nitrogen–potassium neutral-atom pair in isolation, lowest-lying state found, central collision (b = 0), energy in the centre-of-mass frame by scalar-relativistic r2SCAN (remark: not checked against measurements) -> classical turning point at 1000 eV 0.334 Å, classical turning point at 3000 eV 0.2022 Å
chromium–bromine neutral-atom pair in isolation, lowest-lying state found, central collision (b = 0), energy in the centre-of-mass frame by scalar-relativistic ωB97M-V (remark: not checked against measurements) -> classical turning point at 1000 eV 0.555 Å, classical turning point at 3000 eV 0.3871 Å
titanium–iron neutral-atom pair in isolation, lowest-lying state found, central collision (b = 0), energy in the centre-of-mass frame by scalar-relativistic MP2 (remark: not checked against measurements; less sure, as one determinant describes the pair poorly; far from CCSD(T), as second order isn't enough) -> classical turning point at 1 eV 1.236 Å, classical turning point at 3 eV 1.212 Å
chlorine–tantalum neutral-atom pair in isolation, lowest-lying state found, central collision (b = 0), energy in the centre-of-mass frame by scalar-relativistic Hartree-Fock (remark: not checked against measurements) -> classical turning point at 300 eV 0.826 Å, classical turning point at 1000 eV 0.586 Å, classical turning point at 3000 eV 0.4156 Å
an isolated pair of neutral Li and Hg atoms, lowest electronic state found, head-on collision, by centre-of-mass energy by scalar-relativistic r2SCAN (remark: not checked against measurements) -> classical turning point at 1 eV 1.978 Å, classical turning point at 3 eV 1.702 Å, classical turning point at 10 eV 1.357 Å, classical turning point at 30 eV 1.064 Å, classical turning point at 100 eV 0.780 Å, classical turning point at 300 eV 0.554 Å
selenium–tantalum neutral-atom pair in isolation, lowest-lying state found, central collision (b = 0), energy in the centre-of-mass frame by scalar-relativistic PBE0 (remark: not checked against measurements) -> classical turning point at 1000 eV 0.671 Å, classical turning point at 3000 eV 0.4963 Å
calcium–iodine neutral-atom pair in isolation, lowest-lying state found, central collision (b = 0), energy in the centre-of-mass frame by scalar-relativistic LDA (remark: not checked against measurements) -> classical turning point at 1 eV 2.033 Å, classical turning point at 3 eV 1.945 Å, classical turning point at 10 eV 1.753 Å, classical turning point at 30 eV 1.487 Å, classical turning point at 100 eV 1.159 Å, classical turning point at 300 eV 0.868 Å
an isolated pair of neutral Be and Hg atoms, lowest electronic state found, head-on collision, by centre-of-mass energy by scalar-relativistic LDA (remark: not checked against measurements) -> classical turning point at 1 eV 1.852 Å, classical turning point at 3 eV 1.649 Å, classical turning point at 10 eV 1.371 Å, classical turning point at 30 eV 1.102 Å, classical turning point at 100 eV 0.831 Å, classical turning point at 300 eV 0.605 Å